First-principles data

With DFT (r2SCAN), we obtain for OsK2O4 in #139 (remark: the magnetic order is undecided) a magnetization M of 0.18 μB per atom.